formula & space group & theory & formation enthalpy [eV/atom] & measured \\
\hline
NaMnVO4 & Cc & r²SCAN+U & -2.3 & - \\
CsIO3 (cesium iodate) & R3m & r²SCAN0 & -0.9 & CsIO3 (phase not stated): formation enthalpy -526.3 kJ/mol (298 K) \\
Rb3Ca2Br7 & I4/mmm & r²SCAN+rVV10 & -2.1 & - \\
LiGaSi2N4 & Cc & HSE06 hybrid DFT & -1.0 & - \\
CoNiAs2 & P-3m1 & r2SCAN meta-GGA & -0.2 & - \\
Cs2HgSiTe4 & I-42m & r²SCAN+rVV10 & -0.7 & - \\
Ba2AlUO6 & Fm-3m & r²SCAN+U & -3.4 & - \\
GdPd2Cd & Fm-3m & r2SCAN meta-GGA & -0.7 & - \\
Sr2MnHfO6 & I4/m & r²SCAN+U & -3.1 & - \\
Na2HgTe & Fm-3m & r2SCAN meta-GGA & -0.8 & - \\
PbZnTeO6 & P42nm & r²SCAN+rVV10 & -1.2 & - \\
MgFe2Cu6Ge4 & P6/mmm & r2SCAN meta-GGA & 0.1 & - \\
Ga4VO8 & C2/m & r²SCAN+U & -2.2 & - \\
Lu2MgTiO6 & P21/c & r2SCAN meta-GGA & -3.6 & - \\
Sc2ZrO4S & P63/mmc & DFT (PBE) & -3.1 & - \\
Ti2C (dititanium carbide) & Fd-3m & DFT (PBE) & -0.7 & - \\